DFT results

Formula & Symmetry & System & Method & Result \\
\hline
scheelite-type YVO$_{4}$ & - & substitutional Er on the Y site ($\mathrm{Er_{Y}}$), substituted fraction x = 1/8 & PBEsol & cell length a 5.004 Å; lattice parameter c 11.12 Å; ⟨d⟩ from the doped site to its 8 NNs 2.341 Å; atomic volume change ΔΩ/Ω$_{0}$ -0.167 % \\
CaNiCu$_{4}$ & No. 187 & neutral interstitial Ca ($\mathrm{Ca_{i}}$), calculated in a cell of 36 atoms & LDA & N(E) within ~0.4 eV of E$_{F}$ 0.408 states/eV per atom \\
Ta8Pt & I4/mmm & neutral Pt-on-Ta antisite (8-fold site), 27-atom cell, Ta-rich & PBEsol & defect formation enthalpy ΔH$_{f}$ 1.17 eV \\
Nb$_{4}$Ni(010) & No. 69 & film thickness 8.6 Å & vdW-DF-cx & N(E) within ~0.2 eV of E$_{F}$ 1.102 states/eV per atom \\